RS-DDH gives InLiNa₂Br₂Cl₄ [P1] a calculated energy gap of 6.22 eV.

DFT-PBEsol predicts that ordered CdSe₀.₅Te₀.₅ [P4̄m2] (-2.25% uniaxial strain along [001]) has a volume per atom of 31.1 A^3/atom.

DFT (LDA) gives Au₂Cs₄SbAs [Amm2] a calculated smallest valence-to-conduction band gap at the same k-point of 0.957 eV.

EAM (force field) predicts that Ti₂Zr₃Mg [P4/mmm] has a lowest optical-branch frequency at the BZ center (negative for an imaginary mode) of 70.32 cm^-1.

PET-OMat-S (machine-learned potential) gives ordered Sn₀.₁₂₅Ge₀.₆₂₅Si₀.₂₅ [P3m1] a formation energy of 0.06 eV/atom.

DFT-r2SCAN predicts that Ba2Cu2Cd2S5 [C2/m] (+1% uniaxial strain along [001]) has a static dielectric constant of 14.7.

DFT-HSE06 gives IrLuF₆ [R3̄] (remark: doubtful) an average electron effective mass of 1.21 m_e.

DFT-HSE06 gives Zn₂CdSTe₂ [I4̄m2] (+3% uniaxial strain along [001], other dimensions held) a calculated smallest valence-to-conduction band gap at the same k-point of 1.537 eV, an elastic strain energy of 5.248 meV atom⁻¹ and a uniaxial tensile stress (negative in compression) of 2.006 GPa.